Calculated properties

Calculations on a 2D sheet of IrSnSe4 (C2/m, #12) (N = 4 layers) with r²SCAN+D3(BJ)-ATM yield a density of states within about 0.2 eV of the Fermi level of 0.581 states/eV per atom. With GAM, we obtain for a slab cut parallel to the (100) plane of Cu5Zn2Al (~7 Å slab cut parallel to {110} of the tetragonal parent structure, with In occupying the outermost Al sites) (remark: doubtful) a density of states within about 0.2 eV of the Fermi level of 0.355 states/eV per atom. Calculations on the Mg3ZnIn (100) surface (C2/m, #12) (10.0 Å thick film) with r2SCAN meta-GGA yield a density of states within about 0.2 eV of the Fermi level of 0.341 states/eV per atom. Calculations on the La3In2Ge (10-10) surface (P-3m1, #164) (14.0 Å thick film) with r2SCAN meta-GGA yield a density of states within about 0.2 eV of the Fermi level of 0.828 states/eV per atom. With HSE06 hybrid DFT, we obtain for Sc2AsSb (P4/mmm) a density of states within about 0.2 eV of the Fermi level of 0.085 states/eV per atom. Calculations on Ta3Nb3Pt2 (R32, #155) with vdW-DF3-opt2 yield a density of states within about 0.2 eV of the Fermi level of 1.184 states/eV per atom. Calculations on V2Fe (P-3m1, #164) with GGA-PBEsol yield a density of states within about 0.2 eV of the Fermi level of 0.593 states/eV per atom, a shear modulus (Hill average) of 103.7 GPa, a Young's modulus (Hill average) of 272.2 GPa, an elastic constant C11 of 373.6 GPa, an elastic constant C12 of 164.0 GPa and an elastic constant C13 of 190.0 GPa. Calculations on a (11-20) film of PdSe (about 11 Å thick, with Te for the outermost Se) with optB88-vdW yield a density of states within about 0.2 eV of the Fermi level of 0.458 states/eV per atom. With HSE06 hybrid DFT, we obtain for a slab cut parallel to the (0001) plane of Hf2Se (thickness of about 12 Å, with substitution of the outermost Hf by Sn) a density of states within about 0.2 eV of the Fermi level of 0.283 states/eV per atom. Calculations on the PtPdIn (010) surface (C2/m, #12) (4.1 Å thick film) with BLYP (remark: doubtful) yield a density of states within about 0.2 eV of the Fermi level of 0.674 states/eV per atom. Calculations on the Y5NiSe4 (110) surface (I4/m, #87) (12.6 Å thick film) with HSE06 hybrid DFT yield a density of states within about 0.2 eV of the Fermi level of 0.586 states/eV per atom. Calculations on the Au13Cu2 (110) surface (P-1, #2) (7.9 Å thick film) with HSE06 hybrid DFT yield a density of states within about 0.2 eV of the Fermi level of 0.224 states/eV per atom.